First-principles data

At the r²SCAN+rVV10 level, LaHfSbO5 [P4/mmm] shows a magnetic moment of 0.00 μB per atom.
At the r²SCAN+rVV10 level, PtCu2P2 [P2_1/c] shows a magnetic moment of 0.00 μB per atom.
At the r²SCAN level, BaCo2C2 [P4/mbm] shows a magnetic moment of 0.00 μB per atom.
According to r²SCAN+D4, TeO2 [I-42d] has a magnetic moment of 0.00 μB per atom.
At the r²SCAN+rVV10 level, Zn3ZrS5 [C2/m] shows a magnetic moment of 0.00 μB per atom.
At the r²SCAN level, Y2PtZrO6 [Cm] shows a magnetic moment of 0.00 μB per atom.
According to r²SCAN, SrHf2O5 [P1] has a magnetic moment of 0.00 μB per atom.
At the r²SCAN+U level, Ni3IrO5 [C2/c] (remark: the magnetic order is undecided) shows a magnetic moment of 0.11 μB per atom.
According to r²SCAN, ZnRh2O5 [Pmn2_1] (remark: the magnetic order is undecided) has a magnetic moment of 0.00 μB per atom.
At the r²SCAN+rVV10 level, MoPNSe3 [C2/m] shows a magnetic moment of 0.00 μB per atom.
At the r²SCAN level, AgRuTaO5 [P3] shows a magnetic moment of 0.25 μB per atom.
According to r²SCAN, orthorhombic molybdenum digermanide has a magnetic moment of 0.00 μB per atom.
At the r²SCAN+rVV10 level, MgSc2WTe6 [P1] shows a magnetic moment of 0.00 μB per atom.
At the r²SCAN level, Rb3ZnSbSe [R3m] shows a magnetic moment of 0.00 μB per atom.
At the r²SCAN level, Ru2IrO5 [Pm] (remark: the magnetic order is undecided) shows a magnetic moment of 0.01 μB per atom.
According to r²SCAN+rVV10, PNTe [Pca2_1] has a magnetic moment of 0.00 μB per atom.